Simulation summary

Ba2NiTeO6(100) surface [C2/m, No. 12]; r2SCAN+U; surface formation energy 0.85 J/m2
praseodymium nickel phosphide PrNi5P2 [Immm, No. 71], (121) surface, no spin; DFT-r2SCAN; surface formation energy 1.50 J/m2
PF3 [Pnma], (101) surface; r2SCAN+rVV10; surface formation energy 0.09 J/m2
MoGeSi [P3212], (0001) surface; DFT-r2SCAN; surface formation energy 1.74 J/m2
tungsten oxide WO3 [I4_1md, No. 109], (101) surface; r2SCAN+U; surface formation energy 0.47 J/m2
SrGeN2(100) surface [P2_1/c, No. 14]; DFT-r2SCAN; surface formation energy 0.60 J/m2
In-Sn-Bi compound InSnBi [P6_3/mmc, No. 194], (0001) surface; r2SCAN+rVV10; surface formation energy 0.49 J/m2
Pd4H3 [Cmmm], (110) surface; DFT-r2SCAN; surface formation energy 0.73 J/m2
TiFe5Si4 [R-3m], (0001) surface, no spin; DFT-r2SCAN; surface formation energy 2.76 J/m2
SrBi2O6 [P-31m], (0001) surface; DFT-r2SCAN (remark: perhaps lowered by a distortion); surface formation energy 1.48 J/m2
Sn3GeO8 [Cmmm], (100) surface; DFT-r2SCAN; surface formation energy 1.25 J/m2
magnesium nickel manganese fluoride MgNiMnF6 [Pna2_1, No. 33], (100) surface; r2SCAN+U; surface formation energy 0.80 J/m2
GeSi3(01-15) surface [R-3m, No. 166]; DFT-r2SCAN; surface formation energy 1.35 J/m2
Sr4SiAs4(211) surface [P-43n, No. 218]; r2SCAN+rVV10 (remark: may be polar); surface formation energy 1.06 J/m2
barium zinc arsenide BaZn2As2 [Pnma, No. 62], (103) surface; r2SCAN+rVV10 (remark: may be polar); surface formation energy 0.91 J/m2
Y3Zn2Al2Ge4As(11-5) surface [P2/m, No. 10]; DFT-r2SCAN; surface formation energy 0.90 J/m2
Mg3B4O [R-3m], (01-15) surface; DFT-r2SCAN; surface formation energy 1.69 J/m2
strontium samarium iron oxide SrSmFeO4 [Aem2, No. 39], (100) surface; r2SCAN+U (remark: may be polar); surface formation energy 2.00 J/m2
sodium scandium arsenide Na4ScAs [P4/nmm, No. 129], (111) surface; DFT-r2SCAN; surface formation energy 0.34 J/m2
titanium niobium carbide TiNbC2 [R-3m, No. 166], (10-14) surface; DFT-r2SCAN; surface formation energy 1.61 J/m2
tantalum carbide TaC [P6_3/mmc, No. 194], (10-11) surface; DFT-r2SCAN; surface formation energy 2.67 J/m2 [experiment: TaC (phase not stated): mean surface energy = 1.29 J/m² (1373 K)]
GeSi9C10(11-21) surface [P3m1, No. 156]; DFT-r2SCAN (remark: may be polar); surface formation energy 3.24 J/m2
magnesium mercury selenide Mg2HgSe3 [P3m1, No. 156], (10-10) surface; DFT-r2SCAN; surface formation energy 0.51 J/m2
MgHfSb2O8(100) surface [Immm, No. 71]; DFT-r2SCAN; surface formation energy 0.83 J/m2
calcium thulium magnesium sulfide CaTm5MgS8 [Immm, No. 71], (001) surface; DFT-r2SCAN; surface formation energy 0.66 J/m2
rubidium tin telluride Rb2SnTe4 [Pnma, No. 62], (001) surface; r2SCAN+rVV10; surface formation energy 0.30 J/m2
CuMgHg2GaTe5(010) surface [C222_1, No. 20]; r2SCAN+rVV10; surface formation energy 0.27 J/m2
MnB4 [P63/mmc], (10-11) surface; DFT-r2SCAN; surface formation energy 2.56 J/m2
Mn3GeAs4(103) surface [I-42m, No. 121]; DFT-r2SCAN (remark: perhaps lowered by a distortion); surface formation energy 0.70 J/m2
MgBeO2 [I-42d], (102) surface; r2SCAN+rVV10; surface formation energy 1.57 J/m2
chalcopyrite InGaAs2(211) surface; r2SCAN+rVV10; surface formation energy 0.90 J/m2
magnesium iron palladium oxide MgFe2PdO6 [R3, No. 146], (01-12) surface; r2SCAN+U (remark: may be polar); surface formation energy 1.37 J/m2